| formula | space group | system | theory | result |
|---|---|---|---|---|
| TiSiC2 | P63mc | (11-20) surface, 8.0 Å film | DFT-PBE | mean distance to the nearest neighbour 1.892 Å; distance between the film's outermost nuclei 6.599 Å; shortest distance between two atoms 1.792 Å |
| FeTe2 | - | (010) thin film, about 9 Å thick, with S for the outermost Te | DFT-PBEsol | mean distance to the nearest neighbour 2.354 Å; height between the outermost atoms 7.293 Å; distance from a replaced site to the nearest atom of the rest of the film 2.173 Å |
| CaFCl(11-20) surface | P63/mmc | 5.9 Å film | DFT-PBE | mean distance to the nearest neighbour 2.381 Å; distance between the film's outermost nuclei 4.670 Å; shortest distance between two atoms 2.137 Å |
| tetragonal FeTe | P4/nmm | sheet, 3 layers | PBE+D3(BJ) | mean distance to the nearest neighbour 2.553 Å; height between the outermost atoms 16.42 Å; mean spacing of the layers 6.368 Å |
| FeCoNi(1 1 0) surface | I4mm | 5.2 Å film | DFT-PBEsol | mean distance to the nearest neighbour 2.413 Å; distance between the film's outermost nuclei 3.503 Å; shortest distance between two atoms 2.393 Å |
| InSc2BN4(0 1 0) surface | Cm | 6.9 Å film | DFT-PBEsol | mean distance to the nearest neighbour 1.755 Å; distance between the film's outermost nuclei 6.184 Å; shortest distance between two atoms 1.456 Å |
| K2Pb2Si2O7 | P-3 | (10-10) surface, 5.0 Å film | DFT-PBE | mean distance to the nearest neighbour 1.882 Å; distance between the film's outermost nuclei 4.170 Å; shortest distance between two atoms 1.636 Å |
| W2Mo(10-10) surface | P-3m1 | 11.5 Å film | DFT (LDA) | mean distance to the nearest neighbour 2.611 Å; distance between the film's outermost nuclei 9.894 Å; shortest distance between two atoms 2.527 Å |
| YLuCl6 | C2 | 2D form, 2 layers | PBE+D3(BJ) | mean distance to the nearest neighbour 2.602 Å; height between the outermost atoms 8.959 Å; mean spacing of the layers 5.996 Å |
| In2GaAs2Sb(11-20) surface | P3m1 | 8.6 Å film | DFT-PBEsol | mean distance to the nearest neighbour 2.575 Å; distance between the film's outermost nuclei 7.690 Å; shortest distance between two atoms 2.441 Å |
| TiPtSi2 | - | (010) thin film, about 13 Å thick (on the ordered crystal's own axes), with Ni for the outermost Pt | DFT-PBE | mean distance to the nearest neighbour 2.457 Å; height between the outermost atoms 11.46 Å; distance from a replaced site to the nearest atom of the rest of the film 2.326 Å |
| Li4Mg2AuGa | R3m | (11-20) surface, 9.2 Å film | DFT-PBE | mean distance to the nearest neighbour 2.743 Å; distance between the film's outermost nuclei 7.704 Å; shortest distance between two atoms 2.679 Å |